Simulation summary

When O interstitial at the As-core Lomer dislocation in GaAs in F-43m, No. 216 (Burgers vector 1/2⟨110⟩, line along ⟨110⟩, glide plane (001), core structure: 5/7 ring, one defect per 16.0 Å of line) is calculated with HSE06 on r²SCAN geometries (remark: not checked against measurements; includes the potential of a charged line, which depends on the cell; the crystal between the cell's cores is strongly sheared), the core-site defect level (0/-2) above bulk Ev is 0.56 eV.